Computed values

r²SCAN+rVV10 predicts that Na₂SnGeI₃Br₃ in P2₁/m, no. 11 has a net magnetic moment μ of 0.00 μB/atom.
r2SCAN predicts that ZrCoSb in P6₃mc, no. 186 has a net magnetic moment μ of 0.00 μB/atom.
r2SCAN predicts that ordered Mg₀.₂₅Zn₀.₇₅O in P-43m, no. 215 has a net magnetic moment μ of 0.00 μB/atom.
PBEsol gives MgV₂CN₂ in P6₃/mmc, no. 194 a net magnetic moment μ of 0.00 μB/atom.
r²SCAN+rVV10 gives orpiment (As₂S₃) in P2₁/c, no. 14 a net magnetic moment μ of 0.00 μB/atom.
r2SCAN predicts that Ba3HfTa2S9 in P63/mmc has a net magnetic moment μ of 0.00 μB/atom.
r²SCAN+rVV10 predicts that ScSnSe₃ in R-3, no. 148 has a net magnetic moment μ of 0.00 μB/atom.
r2SCAN predicts that GaAl3As4 in P63mc has a net magnetic moment μ of 0.00 μB/atom.
r2SCAN gives Ga₂TaNb₃O₁₂ in Cmmm, no. 65 a net magnetic moment μ of 0.00 μB/atom.
r²SCANh gives ordered Sc₀.₁₂₅Ga₀.₈₇₅N in Cm, no. 8 a net magnetic moment μ of 0.00 μB/atom.
r2SCAN gives Tb₁₂CuAl₄ in Im-3m, no. 229 (remark: 4f moments left out) a net magnetic moment μ of 0.00 μB/atom.
r2SCAN predicts that TiMo₂C₃ in P-6m2, no. 187 has a net magnetic moment μ of 0.00 μB/atom.